Sn2PtS6 (space group C2/m), sheet, 1 layer / r2SCAN+D3(BJ) / electron affinity 4.9 eV
K4InBr5 (space group I4/m), (001) surface, 6.5 Å film / r2SCAN+D4 / electron affinity 1.0 eV
Li2BrI (space group Cm), (010) slab, d_slab = 6.5 Å / DFT-PBEsol / electron affinity 2.0 eV
Ti2GeO6 (space group P42/mnm), (001) slab, d_slab = 8.8 Å / hybrid DFT (HSE06) / electron affinity 4.3 eV